Simulation summary

Formula  Functional  Remark  Result
Fd-3m YIr2(100) on R-3m Sb(0001)  r2SCAN+rVV10  -  work of separation 2.26 J m-2; shortest distance across the interface 2.57 Å; Φ(film) − Φ(substrate) -0.503 eV
Pbcn V2C(010) on P63/mmc V2AlC(0001)  r2SCAN+rVV10  -  work of separation 5.24 J m-2; shortest distance across the interface 2.14 Å; Φ(film) − Φ(substrate) -1.21 eV
monoclinic Ga2O3(100) on defect chalcopyrite ZnAl2Te4(100)  r2SCAN+rVV10  -  work of separation 0.181 J m-2; shortest distance across the interface 3.17 Å; dipole potential step across the interface 0.306 eV
Pmc21 InGaN2(010) [wurtzite (10-10)] on R-3 ZnSnF6(01-12)  r2SCAN+rVV10  -  work of separation 1.08 J m-2; shortest distance across the interface 1.91 Å; dipole potential step across the interface -2.15 eV
hexagonal MoN(11-20) on monoclinic Nb2O5(100)  r2SCAN+rVV10  this method failed a lab check: work of separation  work of separation 2.47 J m-2
monoclinic ZrS3(001) on trigonal GeO2(10-10)  r2SCAN+rVV10  -  work of separation 0.257 J m-2; shortest distance across the interface 2.29 Å
cubic SrS(100) on cubic PbSe(100)  r2SCAN+rVV10  -  work of separation 0.898 J m-2; shortest distance across the interface 3.04 Å; dipole potential step across the interface -1.02 eV
tetragonal TlInTe2(100) on orthorhombic P(010)  r2SCAN+rVV10  -  work of separation 0.230 J m-2; shortest distance across the interface 3.48 Å; dipole potential step across the interface 0.0513 eV
fcc Au(111) on zinc-blende AlSb(111)B  r2SCAN+rVV10  this method failed a lab check: work of separation  work of separation 1.61 J m-2
tetragonal Sn(110) on orthorhombic FeAl6(100), lattice match 2  r2SCAN+rVV10  -  work of separation 1.49 J m-2; shortest distance across the interface 2.67 Å; Φ(film) − Φ(substrate) 0.588 eV
cubic CaSe(100) on orthorhombic SiSe2(110), lattice match 2  r2SCAN+rVV10  -  work of separation 0.266 J m-2; shortest distance across the interface 3.17 Å; dipole potential step across the interface 0.433 eV
NiAl(110) on baddeleyite-type ZrO2(111)  r2SCAN+rVV10  this method failed a lab check: a work of adhesion's change between two substrates  work of separation 1.16 J m-2; effective work of adhesion min(W_sep, 2γ_metal) 1.16 J m-2; wetting angle 115 °
I-42d CuBS2(101) on C2/c BiVO4(010)  r2SCAN+rVV10  -  work of separation 0.766 J m-2; shortest distance across the interface 1.92 Å; dipole potential step across the interface -0.156 eV
D022 NbGa3(112) on hexagonal Ru(10-10), lattice match 3  r2SCAN+rVV10  -  work of separation 4.27 J m-2; shortest distance across the interface 2.42 Å; Φ(film) − Φ(substrate) -0.546 eV
orthorhombic YSi(010) on fcc Th(111)  r2SCAN+rVV10  -  work of separation 1.61 J m-2; shortest distance across the interface 3.21 Å; Φ(film) − Φ(substrate) -1.07 eV
I-42d AgGaTe2(101) on Pnma Sb2S3(100)  r2SCAN+rVV10  -  work of separation 0.198 J m-2; shortest distance across the interface 2.60 Å; dipole potential step across the interface 0.133 eV
Cmcm CrB(010) on Fm-3m TiN(100)  r2SCAN+rVV10  -  work of separation 5.64 J m-2; shortest distance across the interface 1.95 Å; Φ(film) − Φ(substrate) 1.25 eV
I4/mmm Y2BiO2(103) on Cmcm BaPd(010)  r2SCAN+rVV10  -  work of separation 0.896 J m-2; shortest distance across the interface 2.58 Å; Φ(film) − Φ(substrate) 1.86 eV
Pm-3m TmIn3(110) on F-43m GaAs(110)  r2SCAN+rVV10  this method failed a lab check: work of separation  work of separation 1.28 J m-2
β′-TaRu(111) on orthorhombic OsP2(101)  r2SCAN+rVV10  this method failed a lab check: work of separation  work of separation 4.14 J m-2
monoclinic Hf2Te(100) on orthorhombic TiSi(110)  r2SCAN+rVV10  -  work of separation 1.90 J m-2; shortest distance across the interface 2.66 Å; Φ(film) − Φ(substrate) -0.0184 eV
P42/mnm MoO2(101) on Fm-3m Cu(110), fit 3  r2SCAN+rVV10  -  work of separation 1.98 J m-2; shortest distance across the interface 1.87 Å
P-3m1 SiTe2(01-11) on Fm-3m PbS(100)  r2SCAN+rVV10  this method failed a lab check: work of separation  work of separation 0.241 J m-2
1T'-MoTe2(001) on tetragonal Mo5Si3(110)  r2SCAN+rVV10  -  work of separation 1.44 J m-2; shortest distance across the interface 2.66 Å; Φ(film) − Φ(substrate) 0.228 eV